## Co3Ag2Ni3 [P3m1]
HSE12s results
remark: doubtful: the cell isn't fully relaxed
magnetization M: 1.25 μB per atom

## AuO2F6 [P-1], at 4 GPa
r²SCAN+D3(BJ)-ATM results
magnetization M: 0.11 μB per atom

## B2 MnPd [Pm-3m], -1.2% biaxial strain in the (001) plane
TM results
remark: not the ground state
magnetization M: 2.23 μB per atom

## LaMn<sub>2</sub>Ga<sub>2</sub> [I4/mmm]
HSE06 results
remark: not the ground state
magnetization M: 1.73 μB per atom

## Fe2Co [P-3m1]
r²SCAN+rVV10 results
magnetization M: 2.41 μB per atom

## GdPt5Al2 [I4/mmm]
HSEsol results
magnetization M: 0.89 μB per atom

## CrCo2Ni2 [C2/m]
PBEsol results
remark: doubtful
magnetization M: 0.47 μB per atom

## Ca2NiN2 [I4/mmm]
LDA results
magnetization M: 0.00 μB per atom